{"compound": "Mg2BaAsSb", "space_group": "#156", "method": "evGW0@r2SCAN", "calculated lowest direct band-gap energy E_dir [eV]": 1.978}
{"compound": "TiAs2O6Cl2", "space_group": "#147", "method": "HSE06+D3(BJ)", "calculated lowest direct band-gap energy E_dir [eV]": 5.003, "Hill shear modulus [GPa]": 15.43, "VRH-averaged elastic modulus E [GPa]": 34.39, "elastic stiffness coefficient c11 [GPa]": 61.60, "elastic stiffness coefficient c12 [GPa]": -4.07, "elastic stiffness coefficient c13 [GPa]": 5.25}